Computed values

## clean p(2×2)-reconstructed Si$_{0.5}$Ge$_{0.5}$(100) surface with asymmetric dimers, C atom (in CH3; bonded to 3 H, and to Si of the surface) of reacted Pt(MeCp)Me3 (split into C8H13Pt (on Ge and Si) and CH3 (on Si)), surface coverage 0.82 nm⁻²
HSE06 ΔSCF on r2SCAN+rVV10 geometries results
remark: its lab check passed, but had no case like this; one random arrangement of the alloy; other products may be lower
BE(C 1s) relative to E$_{vac}$ of the surface prior to adsorption (single-line experimental calibration): 288.82 eV

## zinc-blende GaAs (F-43m), Ag on Ga's site, charge -1, spin 1/2, about C1 symmetry, nucleus: As with 3 Ga at 2.40 to 2.43 Å and 1 Ag at 2.51 Å, 4.09 Å from the atom with the most spin
HSE results
remark: sensitive to the k-mesh
eQV_zz/h at the ⁷⁵As nucleus: -79.7 MHz
η$_{EFG}$: 0.19
spin density integrated over the atom's Voronoi cell: 0.054 electrons
PAW-sphere s spin population of the atom: 0.001 electrons
net p-electron spin within the atom's projector augmented-wave sphere: 0.029 electrons
d-projected spin magnetization within the atom's PAW sphere: 0.001 electrons

## threefold-coordinated Si atom with one dangling bond and three Si neighbours, near the interface between SiO$_{2}$ and Si(001), 0.7 Å into the Si from interface 2, total charge +1, reaction: Si-H → bare Si + H on a nearby anion
HSE06 + transition-state theory with a kT/h prefactor results
remark: one path at one site in one model; this method missed its lab check
decadic logarithm of the ZPVE-corrected rate constant of the reverse reaction in s⁻¹ at 125 °C: 10.1
decadic logarithm of the ZPVE-corrected rate constant of the reverse reaction in s⁻¹ at 400 °C: 11.5

## 4H-SiC (P63mc), P on C's site next to interstitial C, on the hexagonal site of C, net spin 1 μB at charge 0 and 0 μB at charge -1
DD-r2SCAN + one-dimensional multiphonon theory with HSE06 coupling results
remark: such values missed their lab check badly, and real capture can be far faster
direct NMP electron capture cross section, 300 K, charge state 0: 8.3e-17 cm²

## monoclinic zirconia, interstitial C atom, spin-polarized, total moment 0 μB at charge state +4 and 1 μB at charge state +3, not the lowest-energy structure but a metastable one at charge state +4
r²SCAN results
remark: one charge is never the lowest (negative U); the host also self-traps holes; such barriers missed their lab check, and real ones can be far lower
E$_{b}$,p (classical, CC diagram, q = +3 before capture): 0.00 eV
Marcus barrier height for hole trapping at the defect with charge +3: 0.00 eV

## theta-alumina, N substitutional on O, oxygen site having 4 aluminum neighbours, mean distance 1.93 Å, excess of spin-up over spin-down worth 1 μB at charge 0 and 0 μB at charge -1, charge 0 relaxed to a metastable form
HSE results
remark: such energies were too low in their lab check
vertical transition energy for radiative electron capture, initial charge state 0: 2.95 eV
vertical photoionization energy for electron emission from charge state -1: 6.13 eV
classical (Franck-Condon) emission energy for radiative hole capture at charge -1: 0.45 eV
vertical excitation energy from the VBM to the defect level, initial charge state 0: 3.63 eV

## amorphous oxide of In and Zn in the atomic ratio 5:1, In atom (neighbours O at 2.15, 2.16, 2.18, 2.23 and 2.45 Å; H at 1.82 Å; nearest metal Zn at 3.06 Å; 1.82 Å from the defect) at an O vacancy holding one H (charge -1; as H on metal; the missing O was bonded to 3 In; nearest metals In at 1.7 Å, In at 1.9 Å, In at 2.3 Å, Zn at 3.0 Å and In at 3.8 Å)
r²SCAN results
remark: such values missed their lab check, which had only other elements; a learned potential made the glass; it may ionize in a larger cell; metals trap two of the electrons, and in HSE06 such forms are almost never as stable as charge +1
¹¹⁵In NMR quadrupolar coupling parameter C_Q: 172 MHz
quadrupolar asymmetry: 0.59

## the aqueous cleavage of the Si-Br bond of Si(SiH3)3-Br (a cluster model of silicon after a halogen's etch) by HF2⁻, 1 further explicit water, etchant at 1 mol/L, associative path
r2SCAN-D4/SMD//B3LYP-D4 results
remark: this method missed its lab check; with so few waters the separated reactants lie too high, so the etchant seems too reactive
reactant-complex free energy at 25 °C, referenced to the free reactants: 32.8 kJ mol⁻¹
Gibbs free energy of the intermediate (adduct) relative to the separated reactants at 25 °C: -3.9 kJ mol⁻¹
G(product complex) − G(separated reactants) at 25 °C: -26.0 kJ mol⁻¹

## α-cristobalite SiO2(101) with 4.9 single silanols per nm², reaction O-Si(SiCl3)Cl2* + OH → O-Si(SiCl3)Cl(OH)* + Cl (ligand's substitution by a radical; following O-H* + Si2Cl6 → O-Si(SiCl3)Cl2* + HCl; the grafted Si is bonded to one O of the surface; SiCl3 = trichlorosilyl), 1.63 nm² cell
RPBE//r2SCAN+rVV10 results
remark: not checked against measurements
energy of adsorption of the unreacted species (exothermic taken as negative): 0.02 eV
energy of the separated products relative to the separated reactants: -0.80 eV
energy of reaction ΔE$_{r}$ at the most favourable site studied (reactants and products both separated): -1.03 eV
reaction energy from isolated reactants to adsorbed products (before desorption): -0.65 eV
desorption energy of the gaseous byproduct: -0.15 eV

## β-silicon nitride, Os substitutional on Si, charge +1, spin 1/2, about Cs symmetry, nucleus: Si with 4 N at 1.73 to 1.75 Å, 3.26 Å from the atom with the most spin, mean of 2 alike
DD-PBE0 on HSE06 geometries results
remark: the isotropic part lacks core polarization
²⁹Si isotropic hyperfine coupling constant: -22.5 MHz
anisotropic HF interaction constant b for ²⁹Si (defined by A∥ = a + 2b): -2.11 MHz

## Ge(111), with one H on each top Ge atom, etch step (*Ge)GeBr3 → *GeBr + GeBr2(g) (GeBr2 leaving), 1.25 nm² cell
HSE06-D3(BJ)//r2SCAN+rVV10 results
remark: r2SCAN+rVV10 missed its lab check on barriers
ΔE‡: 1.11 eV
max(E$_{later}$ − E$_{earlier}$) over all pairs of states on the reaction pathway, desorption included: 1.27 eV

## CH$_{2}$(ads) on Rh(111) with an initial acetylacetonate coverage of 1.9 per nm², 1.57 nm² cell, acac: acetylacetonate
RPBE//rev-vdW-DF2 results
remark: the same calculation in rev-vdW-DF2 missed its lab check on clean surfaces
energy of formation from CH$_{4}$(g) and H$_{2}$(g): 1.55 eV

## regular Al-O bond near the interface of SiO$_{2}$-covered polar Al$_{0.25}$Ga$_{0.75}$N faces, 0.1 Å into the amorphous SiO2 from interface 1, the metal face, (0001), of Al0.25Ga0.75N against SiO2, total charge 0, reaction: Al-O + H2 → Al-H + H-O
RPBE results
remark: one path at one site in one model; not checked against measurements
energy of the transition state with respect to the neutral site plus free H$_{2}$: 1.24 eV
final-state energy on the reaction path, measured from the unreacted neutral site and isolated H$_{2}$: 1.20 eV

## the aqueous cleavage of the Ge-Ge bond of GeH-Ge at a corner of a ten-atom cage cut from germanium and capped with H, as on a (111) face (a cluster model of germanium) by OH⁻, 3 further explicit waters, etchant at 1 mol/L, direct path with no adduct
ωB97M-V/C-PCM//B3LYP-D4 results
remark: this method missed its lab check
reactant-complex free energy at 25 °C, referenced to the free reactants: 42.4 kJ mol⁻¹
ΔG(separated reactants → intermediate) at 25 °C, with the bond cleaved and a new substituent on the central atom: 74.0 kJ mol⁻¹
Gibbs energy ΔG of transition state 2 (transfer of hydrogen) relative to the infinitely separated reactants at 25 °C: 112.3 kJ mol⁻¹
G(product complex) − G(separated reactants) at 25 °C: 54.0 kJ mol⁻¹

## amorphous oxide of Ga and Zn in the atomic ratio 1:1, O atom (neighbours Ga at 1.86 Å (which has 4 O), Ga at 1.90 Å (4 O), Ga at 1.90 Å (4 O)), defect-free quenched configuration #3, spectral broadening 1 eV, measured ZnO peak used as the energy calibration standard
r2SCAN with a full core hole results
remark: such values missed their lab check; a learned potential made the glass
rising-edge energy at 0.25 Mb in the O K-edge absorption spectrum: 533.08 eV
O K-edge XAS centroid (528–548 eV): 538.66 eV
oxygen K-edge absorption peak energy (1st of 2 peaks): 535.3 eV
photon energy of O K-edge absorption peak 2 of 2: 537.9 eV

## Al$_{2}$SiO$_{5}$ in non-crystalline form, reaction Al-O + HCl → Al-Cl + H-O of one molecule with one Al-O bond, activated complex at one 1.92 Å bond selected for a low-lying TS, attacked Al centre with 5 O ligands, departing O linked to 3 Al at 124° and 127° to that bond
r2SCAN+rVV10 results
remark: a learned potential made the glass
imag. freq. (rest of host fixed): 196 cm^-1
distance between the attacked Al and the leaving O: 2.14 Å
distance from the molecule-derived Cl to the attacked Al site: 2.61 Å
distance d(Cl–H) between the molecule's Cl and the H being transferred: 1.36 Å
internuclear distance r from the migrating H to the leaving-group O: 1.58 Å

## Si(001) surface covered with Si$_{2}$N$_{2}$O, Si dangling bond (backed by three Si, a centre of the Pb family) with added OH near the interface, distance from interface 1 into the Si: 0.9 Å
r²SCAN results
remark: one site in one model; shallow levels aren't counted; a lower structure may be missing; its depth differs with its charge
charge state stable for all Fermi levels in the Si band gap: 0.00 e

## BaTiO$_{3}$ in the perovskite structure with 1 Nd and 1 Al substituting for Ba and Ti, respectively, per 8 f.u., one special quasirandom structure relaxed to zero stress, space group R3m, pseudocubic a ≤ b ≤ c
r2SCAN+rVV10 results
remark: not checked against measurements; includes local shifts around the defects
average Ti polar off-centering along a: 0.065 Å
mean Ti polar displacement along the b axis: 0.065 Å
average Ti polar off-centering along c: 0.065 Å

## HCl-modified H-Si(110) (originally one H on each top Si, 0.8 HCl/nm² added), recoil ejection of H from the surface, outermost H atom with 1 H-Si bond to the surface, recoil along the outward surface normal, 1.25 nm² cell, 0 K
r²SCAN results
remark: Bader's method divides the host's own bonds unreliably
average net atomic charge (Bader) per Si atom bonded to it before the recoil is applied: 1.34 e

## Sb diffusion in bulk hcp Ru
RPBE results
remark: the same calculation in r2SCAN missed its lab check
ΔE$_{sub}$ of Sb relative to the most stable Sb state there: 0.00 eV
substitutional antimony–ruthenium vacancy pair energy relative to the most stable antimony state there: 2.03 eV

## amorphous oxide of In and Ga in the atomic ratio 2:1, O atom (bonded to 2 In and 1 Ga; to 3 In and 1 Ga without the defect; 3.21 Å from the defect) at an O vacancy (charge +2; the missing O was bonded to 2 In and 1 Ga; nearest metals Ga at 1.9 Å, In at 2.5 Å, In at 2.8 Å, In at 3.2 Å and In at 3.6 Å)
r²SCAN results
remark: such values missed their lab check; a learned potential made the glass; includes a lasting rearrangement of the glass
C_Q(¹⁷O): 4.45 MHz
quadrupolar asymmetry: 0.37

## bare (010) surface of α-MoO$_{3}$, ligand transfer O* + SOBr2 → O-SOBr* + Br*, which hands Br to a top Mo atom (originally bonded to 6 O), A = 1.29 nm² per surface cell
transition-state theory on rev-vdW-DF2//r2SCAN+rVV10 results
remark: not checked against measurements; a higher saddle may lie on the way; a lower path may exist; the slab may be too thin
log10 of the rate of passing over the activation barrier in s⁻¹ per available site, gas reactant at 1 Torr, 150 °C: -16.6
log10 of the rate of passing over the activation barrier in s⁻¹ per available site, gas reactant at 1 Torr, 250 °C: -13.4
log10 of the rate of passing over the activation barrier in s⁻¹ per available site, gas reactant at 1 Torr, 350 °C: -11.3
log10 of the surface reaction rate constant in s⁻¹ at 150 °C, from the adsorbed state: -7.0
log10 of the surface reaction rate constant in s⁻¹ at 250 °C, from the adsorbed state: -3.4
log10 of the surface reaction rate constant in s⁻¹ at 350 °C, from the adsorbed state: -0.9

## bare Cu(100) surface, ordered monolayer of the amine C6H7N (R-NH2 → RNH2*, R = phenyl), grafting density 4.51 molecules/nm², 2 per simulation cell
rev-vdW-DF2 results
remark: not every molecule is bonded to the surface
⟨N$_{bonds}$⟩ (molecule–surface): 0.5 per molecule
N_ads–Cu_surf bond distance: 2.18 Å

## the gas-phase protolysis RhH(CO)4 + PH3 → Rh(PH2)(CO)4 + H2
PW6B95-D3(BJ) on a saddle from the learned potential OrbMol-v2 results
remark: not checked against measurements; DFT didn't confirm this saddle
E$_{el}$(TS) − ΣE_el(isolated reactants) for the singlet path: 300.2 kJ mol⁻¹